Computed values

an In dangling bond (backed by two P and one O) near the interface of Al2O3 on In-terminated InP(001), 0.5 Å into the InP from interface 1, the upper cation-terminated (001) face of InP against Al2O3, total charge -1, reaction: In-H + H in a bond of the channel → bare In + H2 by r2SCAN (remark: one path at one site in one model; the bonds that change differ from those named; only H's modes are counted, with one too many at the saddle; not checked against measurements) → ΔE_ZPE‡ (forward, H) -0.112 eV, ZPE correction to E_a,fwd with D in place of H -0.080 eV, ΔZPE of the reverse barrier with hydrogen -0.056 eV, ΔE_ZPE,rev (D) -0.040 eV, ΔE_ZPE (reaction, H) -0.056 eV, difference in zero-point energy between products and reactants, with deuterium -0.040 eV
amorphous In-Zn mixed oxide with a molar In-to-Zn ratio of 1:2, O atom (of a hydroxyl; neighbours Zn at 1.97 Å (which has 4 O), Zn at 2.13 Å (5 O), In at 2.41 Å (6 O); H at 0.972 Å; 0.97 Å from the defect) at interstitial H (charge -1; as a hydroxyl; nearest metals Zn at 2.5 Å, Zn at 2.5 Å, In at 2.7 Å, In at 2.9 Å and Zn at 3.0 Å) by LAK on r2SCAN geometries (remark: such values missed their lab check; a learned potential made the glass; it may ionize in a larger cell; metals trap two of the electrons, and in HSE06 such forms are almost never as stable as charge +1; includes a lasting rearrangement of the glass) → ¹⁷O C_Q -6.32 MHz, asymmetry parameter η of the electric field gradient tensor 0.38
initially bare 4H-SiC(11-20), after adsorbing 29.8 F per nm², reaction F(g) → F(surface), 1.07 nm² cell by HSE06//r2SCAN+rVV10 (remark: r2SCAN+rVV10 missed its lab check on metals; a rebuilt layer, which a real surface needn't reach) → average reaction energy from zero to this coverage -4.62 eV
rutile GeO2 (P42/mnm), Sb migration by the interstitial mechanism, path: the lowest for long-range travel, charge +3 by PBEsol (remark: a rival form or path lies close; not checked against measurements) → pressure derivative of the migration barrier, dE_m/dP 1.8 Å3, ∂E_m/∂ε_biax in the (001) plane, tensile strain positive -146 meV/%, smallest signed change in migration barrier per unit tensile strain over all orientations, uniaxial stress along [100] -123 meV/%, upper limit over orientations of the slope of hopping barrier versus tensile strain, uniaxial loading along [100] 51 meV/%
ZrSi2 (#63), Cl bound to the Si vacancy, energetically most favorable Si site by r2SCAN (remark: not checked against measurements; includes the vacancy's move to another kind of site) → log10 of the vacancy concentration per host atom required to trap 50% of the Cl at 100 °C -49.1, log10 of the vacancy concentration per host atom required to trap 50% of the Cl at 400 °C -27.3, log10 of the vacancy concentration per host atom required to trap 50% of the Cl at 800 °C -17.2
(111) face of bare rhodium, ordered monolayer of the amine C8H19N (R-NH2 → RNH2*, R = octyl), 5.36 molecules/nm², 1 per cell by optB88-vdW on rev-vdW-DF2 geometries (remark: this kind of calculation missed its lab check; such changes were mostly too negative; noisy by about 0.05 eV) → work function shift ΔΦ on coating -3.36 eV
aqueous conversion of [Ce(C2O4)2(H2O)5] (capped square antiprismatic, singlet, ligand bound by 4 carboxyl O) to [Ce(C2O4)2(H2O)4] (square antiprismatic, singlet, ligand bound by 4 carboxyl O), balanced by liquid water; ligand, in any protonation state: oxalate by r2SCAN-D4/SMD//B3LYP-D4 with no outer waters (remark: not checked against measurements) → standard Gibbs free energy change at 25 °C -2.4 kJ mol⁻¹
Mo(110)/a-SiO2/Mo(110) MIM structure with 1.8 added oxygen atoms per nm², La on Si's site (3.9 Å into the amorphous SiO2 from the electrode's outer plane; nearest its centre are La at 0.0 Å, O at 2.2 Å and O at 2.2 Å) in a stack by PBEsol on r2SCAN geometries (remark: atoms' shifts narrowly missed their lab check; one small model of the interface; the stack has a lower, rebuilt form; includes a wider rearrangement of the stack; atoms move off their sites) → change in O 1s binding energy on introducing the defect (initial-state model, single atom, lower in value of 2 kinds of site 2.2 Å from the defect centre) -1.77 eV, initial-state O 1s core-level shift (CLS) in binding energy due to the defect for a single atom at 2.2 Å from its centre (higher in value of 2 inequivalent sites there) -1.64 eV, defect-induced initial-state O 1s core-level shift for one atom 2.3 Å from the defect center -1.63 eV, initial-state contribution to the defect-induced O 1s binding-energy shift ΔE_B, averaged over 2 atoms at a distance of 2.7 Å from the defect center 0.35 eV, defect-induced initial-state O 1s core-level shift for one atom 3.0 Å from the defect center 0.41 eV, defect-induced initial-state Si 2p core-level shift for one atom 3.1 Å from the defect center -0.97 eV